Computed values

r2SCAN+rVV10 run on HfO2 in the orthorhombic Pbcn structure with 6.25% Si substitution on the cation sublattice, clamped to the polar phase's (111) plane at +3% biaxial strain, in its own lowest orientation, one quasi-random Hf30Si2O64 cell finished: mean Bader charge of Si = 3.31 e, mean Bader charge of Hf = 2.74 e, mean Bader charge of O = -1.39 e
LAK on r2SCAN geometries run on amorphous In-Zn mixed oxide with a molar In-to-Zn ratio of 1:5, O atom (bonded to 4 Zn at 1.95 to 2.33 Å), defect-free, quenched sample 2 (remark: such values missed their lab check; a learned potential made the glass) finished: quadrupole coupling C_Q of ¹⁷O = 2.92 MHz
DFT-r2SCAN run on non-crystalline InGaZnO4 formed by cooling at 3 kelvin per picosecond, O atom (bonded to 3 In; 3.09 Å from the defect) at an O vacancy holding one H (charge -1; as H on metal; the missing O was bonded to 1 In and 2 Ga; nearest metals Ga at 1.6 Å, In at 1.6 Å, Ga at 2.2 Å, In at 3.1 Å and Ga at 3.6 Å) (remark: not checked against measurements; a learned potential made the glass; metals trap two of the electrons, and in HSE06 such forms are almost never as stable as charge +1; without the cell's charged background, about 0.2 eV higher per unit of positive charge; with the core hole its sign may differ) finished: initial-state O 1s binding-energy shift (relative to its element's mean in the defect-free film) = -0.48 eV, initial-state O 1s binding-energy shift (relative to the same atom without the defect) = -0.07 eV
RPBE//rev-vdW-DF2 run on F-transfer step from adsorbed BF2 to the Ir(211) surface, BF2* → BF* + F* finished: activation barrier from the adsorbed reactant = 1.04 eV
HSE06 + Boltzmann transport with a constant relaxation time run on Lu4B3C4 (P-1), r2SCAN structure, axes a < b < c (remark: the same calculation in r2SCAN missed its lab check on Hall coefficients for a constant mean free path; the mean Hall coefficient's sign depends on the scattering that is assumed; so anisotropic that a polycrystal's value can lie far from the mean) finished: ordinary weak-field Hall coefficient at 295 K (negative if electron-like) (averaged over directions) = -1.17 ×10⁻¹⁰ m³/C
r2SCAN+rVV10 on r2SCAN geometries run on fluorine-terminated silicon (100) in the 2×1 reconstruction (one F at each end of every dimer), one impact of a neutral 15 eV Ar atom, incident along the normal, on a line that passes 1.31 Å from Si 2.5 Å below the top and 0.63 Å from Si 3.9 Å below the top, slab at 0 K, at the moment of the greatest force on the projectile (remark: not checked against measurements; one trajectory, not a mean) finished: potential energy (relative to the slab at rest and the projectile far away) = 7.77 eV
r2SCAN+rVV10 run on bare Ru(0001), full inhibitor layer of pivalic acid (bound by tBuCOOH → C5H9O2* + ½ H2), 1.57 nm² cell, 3.8 molecules per nm² finished: work function = 3.74 eV
CCSD(T)//ωB97X-D3(BJ) run on InH(OH) + H⁺ + 2e⁻ channel in the electron ionization of gas-phase InH2(OH) (remark: not checked against measurements) finished: thermochemical threshold energy at 0 K = 16.55 eV